First-principles data

When stillwellite-type AsBBaO5 is calculated with r²SCAN, the ε∞ is 2.94, the ionic part of the relative permittivity is 5.65, the refractive index n is 1.72, the n_max − n_min is 0.031, the sub-bandgap reflectance is 0.069 and the optical polarizability is 10.3 Å³ per formula unit.
When monoclinic GaO5SrW (#15) is calculated with HSE, the ε∞ is 4.88, the refractive index n is 2.21, the n_max − n_min is 0.634, the sub-bandgap reflectance is 0.142 and the optical polarizability is 14.7 Å³ per formula unit.
When ErFeO3 (Pnma) is calculated with HSE, the ε∞ is 4.95, the refractive index n is 2.22, the n_max − n_min is 0.057, the sub-bandgap reflectance is 0.144 and the optical polarizability is 7.50 Å³ per formula unit.
When triclinic S3Sb2 (#2) is calculated with HSE, the ε∞ is 6.56, the refractive index n is 2.56, the n_max − n_min is 0.187, the sub-bandgap reflectance is 0.192 and the optical polarizability is 21.7 Å³ per formula unit. Experimentally, S3Sb2 (Pnma) has an electronic permittivity of 7.2 (in the basal plane, 320 K, infrared reflectance). Experimentally, S3Sb2 (amorphous) has a refractive index of 2.943 (at 800 nm, ellipsometry). Experimentally, S3Sb2 (stibnite, Pnma) has a size of the birefringence of 0.61 (single crystal, at 610 nm, difference of two measured principal indices).
When CsTeF5 (Pnma) is calculated with HSE, the ε∞ is 2.16, the refractive index n is 1.47, the n_max − n_min is 0.073, the sub-bandgap reflectance is 0.036 and the optical polarizability is 9.32 Å³ per formula unit.
When Ba4In2O7 (Cmcm) is calculated with r2SCAN and r2SCAN+rVV10 (remark: has imaginary modes), the ε∞ is 4.09, the refractive index n is 2.02, the n_max − n_min is 0.014, the sub-bandgap reflectance is 0.114, the optical polarizability is 29.4 Å³ per formula unit and the largest ωLO among the polar modes is 686 cm^-1.
We ran HSE on Sr4CoMn2O9 (P1) and found that its ε∞ is 4.23, its refractive index n is 2.06, its n_max − n_min is 0.209, its sub-bandgap reflectance is 0.119 and its optical polarizability is 25.6 Å³ per formula unit.
When Co2V2O7 (P21/c) is calculated with HSE, the ε∞ is 4.48, the refractive index n is 2.12, the n_max − n_min is 0.129, the sub-bandgap reflectance is 0.128 and the optical polarizability is 16.5 Å³ per formula unit.
When hexagonal KSbZn (#187) is calculated with r2SCAN and r2SCAN+rVV10, the ε∞ is 9.21, the ionic part of the relative permittivity is 3.01, the refractive index n is 3.04, the n_max − n_min is 1.375, the sub-bandgap reflectance is 0.254 and the optical polarizability is 16.1 Å³ per formula unit.
We ran HSE on half-Heusler BiLaPd and found that its ε∞ is 17.3, its refractive index n is 4.16, its n_max − n_min is 0.000, its sub-bandgap reflectance is 0.375 and its optical polarizability is 16.5 Å³ per formula unit.
When monoclinic Br4GaIn (#13) is calculated with r2SCAN and r2SCAN+rVV10, the ε∞ is 3.80, the refractive index n is 1.95, the n_max − n_min is 0.025, the sub-bandgap reflectance is 0.103, the optical polarizability is 22.9 Å³ per formula unit and the largest ωLO among the polar modes is 290 cm^-1.
When tetragonal BaC4O4 (#140) is calculated with r²SCAN, the ε∞ is 3.12, the ionic part of the relative permittivity is 4.20, the refractive index n is 1.77, the n_max − n_min is 0.193, the sub-bandgap reflectance is 0.077 and the optical polarizability is 12.5 Å³ per formula unit.